With transition-state theory on optB88-vdW//r2SCAN+rVV10, we obtain for MoCl5 adsorbed on a full inhibitor layer of pyrrole (bound by pyrrole → C4H4N* + ½ H2; 4.6 per nm²), less one molecule per cell, on clean Mo(110) surface (1.54 nm² cell, gas at 10 Pa) (remark: not checked against measurements; the inhibitors move aside, over an unknown barrier; with estimated vibrations) a log10 of the equilibrium fractional coverage by the intact molecule, ignoring reactions (400 °C) of 0.0.
Calculations on MoO2Cl2 adsorbed on a full inhibitor layer of (dimethylamino)trimethylsilane (bound by SiMe3(NMe2) + H* → SiC3H9* + C2H7N; 2.5 per nm²), less one molecule per cell, on α-cristobalite SiO₂(101) with 4.9 Q³ silanols per nm² (1.63 nm² cell, gas at 10 Pa) with transition-state theory on HSE06-D3(BJ)//r2SCAN+rVV10 (remark: not checked against measurements; with estimated vibrations) yield a log10 of the equilibrium fractional coverage by the intact molecule, ignoring reactions (400 °C) of -7.8.
Calculations on (1,3-cyclohexadiene)(p-cymene)ruthenium adsorbed on a full inhibitor layer of acetic acid (bound by AcOH → C2H3O2* + ½ H2; 7.6 per nm²), less one molecule per cell, on clean Ru(0001) surface (1.57 nm² cell, gas at 10 Pa) with transition-state theory on rev-vdW-DF2//r2SCAN+rVV10 (remark: not checked against measurements; with estimated vibrations) yield a log10 of the equilibrium fractional coverage by the intact molecule, ignoring reactions (250 °C) of -11.3.
Calculations on W(CO)6 adsorbed on a full inhibitor layer of aniline (bound by aniline + OH* → C6H6N* + H2O; 4.5 per nm²), less one molecule per cell, on amorphous Al₂O₃ with 7.2 OH/nm² (1.11 nm² cell, gas at 10 Pa) with transition-state theory on r2SCAN+rVV10 (remark: not checked against measurements; one patch of a glass that a learned potential made; the slab has a lower form; with estimated vibrations) yield a log10 of the equilibrium fractional coverage by the intact molecule, ignoring reactions (250 °C) of -8.9.
With transition-state theory on rev-vdW-DF2//r2SCAN+rVV10, we obtain for MoF6 adsorbed on a-Si₂N₂O with NH₂, OH and NH surface densities of 1.7, 3.4 and 3.4 nm⁻² (1.18 nm² cell, gas at 10 Pa) (remark: not checked against measurements; includes a surface proton's move; one patch of a glass that a learned potential made; the slab has a lower form) a log10 of the equilibrium fractional coverage by the intact molecule, ignoring reactions (250 °C) of -5.7.
With transition-state theory on r2SCAN+rVV10, we obtain for MoO2Cl2 adsorbed on a full inhibitor layer of HCOOH (bound by HCOOH → CHO2* + ½ H2; 5.6 per nm²) on clean TiN (100) facet (1.78 nm² cell, gas at 10 Pa) (remark: not checked against measurements; with estimated vibrations) a log10 of the equilibrium fractional coverage by the intact molecule, ignoring reactions (400 °C) of -8.9.
With transition-state theory on optB88-vdW//r2SCAN+rVV10, we obtain for RuO4 adsorbed on amorphous TiO₂ with 4.1 OH/nm² (1.46 nm² cell, gas at 10 Pa) (remark: not checked against measurements; one patch of a glass that a learned potential made) a log10 of the equilibrium fractional coverage by the intact molecule, ignoring reactions (250 °C) of -7.2.
With transition-state theory on r2SCAN+rVV10, we obtain for SiHCl3 adsorbed on hydrogen-passivated Si₀.₅Ge₀.₅(100)-(2×1) surface with a single H on every dimer atom (1.22 nm² cell, gas at 10 Pa) (remark: not checked against measurements; one random arrangement of the alloy) a log10 of the equilibrium fractional coverage by the intact molecule, ignoring reactions (250 °C) of -9.6.
Calculations on dimethylbis(methylcyclopentadienyl)hafnium adsorbed on a full inhibitor layer of bis(dimethylamino)dimethylsilane (bound by SiMe2(NMe2)2 + H* → SiC4H12N* + C2H7N; 1.7 per nm²) on amorphous HfO₂ with 6.7 OH/nm² (1.19 nm² cell, gas at 10 Pa) with transition-state theory on optB88-vdW//r2SCAN+rVV10 (remark: not checked against measurements; crowded by its periodic images; one patch of a glass that a learned potential made; with estimated vibrations) yield a log10 of the equilibrium fractional coverage by the intact molecule, ignoring reactions (250 °C) of -6.3.
With transition-state theory on r2SCAN+rVV10, we obtain for tricarbonyl(1,3-cyclohexadiene)ruthenium adsorbed on a full inhibitor layer of butanal (bound by butanal → C4H8O*; 0.9 per nm²) on amorphous Si3N4 with 4.3 NH2 and 4.3 NH per nm² (1.16 nm² cell, gas at 10 Pa) (remark: not checked against measurements; one patch of a glass that a learned potential made; the slab has a lower form; with estimated vibrations) a log10 of the equilibrium fractional coverage by the intact molecule, ignoring reactions (250 °C) of -7.1.
Calculations on tetrakis(tert-butoxo)hafnium adsorbed on amorphous MoO₃ surface bearing 4.1 OH groups per square nanometer, a model of the native oxide on Mo metal (1.46 nm² cell, gas at 10 Pa) with transition-state theory on optB88-vdW//r2SCAN+rVV10 (remark: not checked against measurements; one patch of a glass that a learned potential made) yield a log10 of the equilibrium fractional coverage by the intact molecule, ignoring reactions (250 °C) of -5.4.
Calculations on triisobutylaluminium adsorbed on clean W(110) surface (1.48 nm² cell, gas at 10 Pa) with transition-state theory on optB88-vdW//r2SCAN+rVV10 (remark: not checked against measurements) yield a log10 of the equilibrium fractional coverage by the intact molecule, ignoring reactions (250 °C) of 0.0.